First-principles data

## WPO5 (C2/c), As substituting for O (site 2 of 3), 1 in 20
HSE06 results
remark: doubtful: the cells may differ in a second way, such as a distortion that only some of them made, so their differences needn't come from the stated change
density of states within about 0.4 eV of the Fermi level: 0.201 states/eV per atom

## Al3ZrHfSc (Imm2)
optB88-vdW results
remark: doubtful: it includes the strain energy of another functional's geometry
energy of mixing from ScZr2Al3 and ScHf2Al3 in the Imma structure: -0.425 meV/atom

## W2S3Te (C2/m)
GLLB-SC results
mean electron mass: 0.58 electron masses

## Pd3Pt4Ir (C2/m)
r²SCAN results
density of states within about 0.4 eV of the Fermi level: 1.389 states/eV per atom

## MoTaHf2Si2 (Pmn2_1)
HSE06 results
density of states within about 0.4 eV of the Fermi level: 0.197 states/eV per atom

## Zn4HgS4Se (Cm), neutral vacant S site (site 2 of 4), 30-atom cell, from the pure elements
PBEsol results
defect formation energy: 1.00 eV

## MoTi2Ba3O9 (P-3m1), neutral vacant Ba site (site 1 of 2), 30-atom cell
PBEsol results
density of states within about 0.4 eV of the Fermi level: 0.228 states/eV per atom

## cesium trifluorostannate(010) surface (Pnma), 6.8 Å film
HSE06 results
electron affinity: 1.46 eV

## cubic perovskite strontium titanium trioxide, Ba-for-Sr substitution, 1 in 8
rSCAN results
remark: doubtful: it includes the strain energy of another functional's geometry
substitution energy: 0.30 eV

## PbF3(001) surface (Fm-3m), 4.5 Å film
r²SCAN results
ionization potential: 8.60 eV

## Cd4MgO5 (I4/m)
PBEsol results
volume: 12.4 Å³ per atom

## NbMo5 (C2/m)
WC results
density of states within about 0.2 eV of the Fermi level: 0.540 states/eV per atom

## GaAlMgO4 (Imma)
LDA results
volume: 9.8 Å³ per atom

## cadmium carbodiimide (R-3m), Au-for-Cd substitution, 1 in 8
r2SCAN+D3(BJ) results
net spin moment of the cell: 1 μB
largest spin moment on one atom: 0.421 μB

## tungstia (P2_12_12_1), Nb-for-W substitution, 1 in 8
r²SCAN results
remark: doubtful
calculated widest gap near the Fermi level: 1.867 eV
expt.: undoped WO3 (phase not stated): band gap 2.8 eV (indirect, approximate)

## IrMgP (Pnma), neutral P-on-Mg antisite defect, 24-atom cell, from the pure elements
r²SCAN results
defect formation energy: 2.45 eV

## CrMo5C6 (Imm2), P-for-C substitution (next to 1 Cr and 5 Mo), 1 in 12
r²SCAN results
density of states within about 0.4 eV of the Fermi level: 0.254 states/eV per atom

## CuPSe (Pnma), Zn substituting for Cu, 1 in 8
r2SCAN-L results
density of states within about 0.4 eV of the Fermi level: 0.198 states/eV per atom

## BaO8Cl2 (Fddd), neutral H at an interstitial site, 44-atom cell
DD-RSH-CAM results
calculated gap between filled and empty levels: 6.169 eV
net spin moment of the cell: 1 μB
largest spin moment on one atom: 0.344 μB

## AlInCu2S4(100) surface (I-42m), 10.8 Å film
PBEsol results
surface energy: 0.89 J/m²

## CdMg2TeO6 (R3), neutral vacant Te site, 40-atom cell, from the pure elements
TM results
remark: doubtful: it includes the strain energy of another functional's geometry
defect formation energy: 12.23 eV

## GaIn4P5 (I-4m2)
PBEsol results
energy of formation: -0.23 eV per atom

## PtTa2S2Se4 (C2/m), sheet, 2 layers
r2SCAN-L results
density of states within about 0.2 eV of the Fermi level: 0.149 states/eV per atom

## V2Sc(110) surface (I4/mmm), 11.2 Å film
HSE06 results
work function: 3.99 eV

## RbHI2 (I4/mcm)
G0W0+BSE results
binding energy of the lowest direct exciton: 0.707 eV
refractive index at 589 nm with excitons: 1.948

## CoCu2Br4 (I-42m)
r²SCAN results
hole mass (harmonic mean over directions): 1.107 m_e
largest spin moment on one atom: 2.472 μB

## CrW8(100) surface (I4/mmm), 9.4 Å film
HSE06 results
work function: 4.25 eV

## moissanite-6H (carborundum), Ni-for-Si substitution (site 3 of 3), 1 in 24
PBEsol results
remark: doubtful: the moment doesn't fit the electron count, so bands are partly filled on this k-mesh
net spin moment of the cell: 0.875 μB
largest spin moment on one atom: 0.382 μB

## rhombohedral diarsenic tritelluride, ultrathin sheet, 2 layers
HSE06+D3 results
remark: doubtful: two programs disagree under rVV10
mean spacing of the layers: 9.839 Å

## YCo2Si2 (I4/mmm), (100) surface, 5.7 Å film
HISS results
remark: doubtful
density of states within about 0.2 eV of the Fermi level: 0.435 states/eV per atom

## SnGe6Si (P3m1), As-for-Ge substitution (site 8 of 12), 1 in 36
vdW-DF2 results
substitution energy: 0.08 eV

## Bi2MnMgS4Br2(110) surface (C2/m), 11.1 Å film
r2SCAN+rVV10 results
remark: not the ground state; doubtful: it includes the strain energy of another functional's geometry
surface energy: 0.53 J/m²